First-principles data

K3AlO3 (C2/m) was studied in r²SCAN, where its electronic contribution to the dielectric constant from r2SCAN equals 2.60.
CrN2 (P6_3/mmc) was studied in r²SCAN, where its electronic contribution to the dielectric constant from r2SCAN equals 24.14.
Within r²SCAN, 1T-HfS2 (P-3m1) is found to have an electronic contribution to the dielectric constant from r2SCAN of 8.09. Measurements on it find an electronic permittivity of 5.3 (CdI2 type, in the basal plane, 298 K, infrared reflectance).
Within r²SCAN, CuPt-ordered GaAlAs2 (R3m) is found to have an electronic contribution to the dielectric constant from r2SCAN of 9.80.
BaGe2O5 (C2/c) was studied in r²SCAN, where its electronic contribution to the dielectric constant from r2SCAN equals 2.91.
Within r²SCAN, Cu2ZnGeSe2S2 (Pmn2_1) is found to have an electronic contribution to the dielectric constant from r2SCAN of 8.73.
Within r²SCAN, Ga3AlP4 (P-43m) is found to have an electronic contribution to the dielectric constant from r2SCAN of 8.83.
Cu2CdSnTe2Se2 (C2) was studied in r²SCAN, where its electronic contribution to the dielectric constant from r2SCAN equals 14.68.
Within r²SCAN, hexagonal La2O3 (P-3m1) is found to have an electronic contribution to the dielectric constant from r2SCAN of 4.45. In the lab, it shows an electronic permittivity of 4 (from refractive index squared).
Within r²SCAN, CaNd3O4Se2Br (Amm2) is found to have an electronic contribution to the dielectric constant from r2SCAN of 4.86.
Within r²SCAN, MgZnO2 (I-42d) is found to have an electronic contribution to the dielectric constant from r2SCAN of 3.43.
Within r²SCAN, MgIn10O16 (R3m) is found to have an electronic contribution to the dielectric constant from r2SCAN of 4.19.